First-principles data

When the TiC/HfO2 (2.8 nm)/SiO2 (0.4 nm) stack with 3 Ta in the cap plane, 3 vacancies in the oxygen plane and 4 vacancies in the contact plane is calculated with PBEsol rigid separation, the ideal work of separation is 10.5 J/m². When the NbN/HfO2/SiO2 interface model with HfO2 and SiO2 thicknesses of 2.5 and 0.4 nm, 2 Sc in its cap plane and 3 N in its oxygen plane is calculated with DFT (PBE), the ideal work of separation is 5.75 J/m².